monoclinic In<sub>3</sub>Al<sub>3</sub>S<sub>2</sub>Te<sub>4</sub> [Cm] | MACE-MPA-0+D3(BJ) (machine-learned potential) | average volume per atom 30.8 Å^3/atom